* c-In2O3, (H_i–C_O) defect complex, charge 0, spin 1/2, about C1 symmetry, nucleus: In with 5 O at 2.12 to 2.22 Å, 1 H at 2.21 Å and 1 C at 2.48 Å, 2.48 Å from the atom with the most spin: PBEsol on HSE06 geometries (remark: this charge is never the stable one; the isotropic part lacks core polarization) ¹¹⁵In isotropic hyperfine constant 61.2 MHz, ¹¹⁵In dipolar hyperfine coupling T (A∥ = A_iso + 2T) 21.0 MHz